{"formula": "Cs2H2SiP4O14", "sg": "P-1", "case": "(100) surface, ending in HO2 over O, CsO3, Cs, 2 P, P, P and 4 O", "xc": "r²SCAN", "outer atoms move out from slab middle (O) [Å]": -0.07, "outer atoms move out from slab middle (H) [Å]": -0.10}